Computed values

| crystal | space group | case | theory | remark | result |
|---|---|---|---|---|---|
| Ru2CO | #160 | - | r²SCAN | - | volume 10.6 Å³/atom |
| LaRuP | #194 | - | PBEsol | - | volume 19.9 Å³/atom |
| MgHfNiZn | F-43m | - | PET-OMat-S (machine-learned potential) | - | formation energy -0.26 eV/atom |
| AuPdCuSn | #119 | - | r2SCAN+SOC | - | volume 16.2 Å³/atom |
| Ti6GaSn2 | #189 | - | LDA | - | density of states within about 0.2 eV of the Fermi level 0.827 states/eV per atom |
| RhPdAs | #129 | - | HSE06 | - | formation energy -0.70 eV/atom |
| La3SnO | Pm-3m | -1.6% biaxial strain in the (001) plane | r²SCAN | without LO-TO splitting | highest zone-center phonon frequency 367 cm-1 |
| ZrCoGe2 | #129 | - | vdW-DF3-opt1 | - | volume 15.7 Å³/atom |